Simulation summary

- LaGeNO2 (space group Pmma): MACE-MPA-0 (machine-learned potential) lowest optical phonon at the zone centre (negative if imaginary) -150.4 cm⁻¹
- intermetallic MnFeAl (space group I4mm): SevenNet-l3i5 (machine-learned potential) (remark: doubtful: it relaxed to a cell whose proportions differ from the given one's by over 8%) lowest optical phonon at the zone centre (negative if imaginary) 161.4 cm⁻¹
- hafnium niobium carbide Hf₄Nb₃C₆ (space group R3̄m): PET-OMAD-S (machine-learned potential) lowest optical phonon at the zone centre (negative if imaginary) -30.82 cm⁻¹
- tungsten molybdenum oxide WMoO₆ (space group P4/mmm): PET-OMAD-S (machine-learned potential) lowest optical phonon at the zone centre (negative if imaginary) -289.8 cm⁻¹
- Cd₃NiPdPtZr₃ (space group P6̄2m): MACE-MPA-0 (machine-learned potential) lowest optical phonon at the zone centre (negative if imaginary) -49.55 cm⁻¹
- Y2MnS4 (space group Fd-3m): PBEsol lowest optical phonon at the zone centre (negative if imaginary) 51.32 cm⁻¹
- C₁₇H₁₀N₅O₈Se₄ (space group P1̄): rVV10 lowest optical phonon at the zone centre (negative if imaginary) 21.99 cm⁻¹
- V2PdCu (space group P4/mmm): HSE06 lowest optical phonon at the zone centre (negative if imaginary) 128.8 cm⁻¹